Computed values

With PBEsol, we obtain for the band of the skeletal bend at CH bonded to two C and Ru (2 modes per cell) at the reacting site after the step O-H* + RuCpEt(CO)2 → O-Ru(C5H5)(CO)2* + C2H6 on Q³ α-cristobalite SiO2(101) surface (4.9 SiOH nm⁻²) (A_cell = 1.6 nm²) (remark: not checked against measurements; the product may have lower forms) an infrared intensity (per cell, field normal to the surface) of 14 km/mol.